Computed values

DFT-LDA run on Pt₃Pd₃Ag₃In₂Si (space group Cmm2, No. 35) (remark: doubtful: it includes the strain energy of another functional's geometry) finished: formation enthalpy = -0.3 eV atom⁻¹
OFR2 run on Zr₂MoAu (space group P4/mmm, No. 123) finished: average DOS within approximately ±0.2 eV of the Fermi level = 0.785 states/eV per atom, mean Fermi speed = 3.967 10⁵ m/s